Simulation summary

* Zn3STe2 (space group C222), ε_biax = -0.75% in the (001) plane: HSEsol computed Eg 1.09 eV